Calculated properties

formula	case	method	Wiberg bond index of the Zr–O bond to the leaving group	intrinsic atomic orbital (IAO) charge on the Zr center [e]	q_IAO(leaving O) [e]
intermediate in the aqueous cleavage of the Zr-O bond of Zr(OH)3-OZr(OH)3 (a cluster model of ZrO2) by NH2OH (by its O)	3 further explicit waters, etchant at 1 mol/L, a path on which the metal first binds the new group; at this point: with the bond whole and a new group other than water on the metal	ωB97M-V/SMD//B3LYP-D4	0.47	1.71	-0.83
first intermediate (INT1) of the Zr(OH)F2-OZr(OH)3 + HF2⁻ reaction in water (Zr–O bond cleavage, cluster model of ZrO2)	3 further explicit waters, etchant at 1 mol/L, a path on which the metal first binds the new group; at this point: with the bond whole and a new group other than water on the metal	ωB97M-V/SMD//B3LYP-D4	0.49	1.84	-0.82
third saddle point along the aqueous H2O2-mediated Zr-O bond breaking of Zr(OH)F2-OZr(OH)3 (cluster model for ZrO2), with H2O2 keeping its O-O bond	3 further explicit waters, etchant at 1 mol/L, a path on which the metal first binds the new group; at this point: 2 H transfers	ωB97M-V/SMD//B3LYP-D4	0.59	1.74	-0.86
TS3 structure on the Zr–O cleavage pathway of Zr(OH)3-OZr(OH)3 (a molecular model of ZrO2) reacting with HF in water	4 further explicit waters, etchant at 1 mol/L, a path on which the metal first binds the new group; at this point: 2 H transfers	ωB97M-V/SMD//B3LYP-D4	0.31	1.76	-0.78